We ran PBEsol on KGaO2 (I-42d) and found that its Debye temperature Θ_D from the average sound velocity is 364.7 K. When CaGa2O4 (#4) is calculated with HSE06, the Debye temperature Θ_D from the average sound velocity is 426.6 K. When B5P2As2Sb (#44) is calculated with PET-OMAD-S (machine-learned potential), the Debye temperature Θ_D from the average sound velocity is 651.9 K. We ran PBEsol on La2SH4 (#166) and found that its Debye temperature Θ_D from the average sound velocity is 404.2 K. We ran PBEsol on Hf3Mn2In (#65) and found that its Debye temperature Θ_D from the average sound velocity is 286.2 K. When RaSrSe2 (#166) is calculated with SOGGA, the Debye temperature Θ_D from the average sound velocity is 206.7 K. We ran SevenNet-0 (machine-learned potential) on Li2GeO3 (P212121) and found that its Debye temperature Θ_D from the average sound velocity is 430.3 K. We ran PBEsol on NbCr2C2N (#38) and found that its Debye temperature Θ_D from the average sound velocity is 887.4 K.